With DD-r²SCAN, we obtain for B_Si-Siᵢ in c-Si (net magnetization 1 μB (q = 0), 0 μB (q = -1)) (remark: one charge is never the lowest (negative U); such values missed their lab check) an E_em for electron capture at q = 0 (vertical, if radiative) of 0.12 eV, a vertical photoionisation energy for electron release from charge state -1 of 0.59 eV, a vertical PL energy, valence band hole captured by the defect at q = -1 of 0.56 eV and a vertical photoionisation energy for hole release from charge state 0 of 1.03 eV.

Calculations on Hᵢ-Oᵢ in 4H-SiC (total magnetic moment 1 μB for q = 0 and 0 μB for q = -1, metastable configuration at q = 0) with r²SCAN (remark: one charge is never the lowest (negative U); such energies were too low in their lab check) yield an E_em for electron capture at q = 0 (vertical, if radiative) of 1.68 eV and a vertical photoionisation energy for hole release from charge state 0 of 0.93 eV.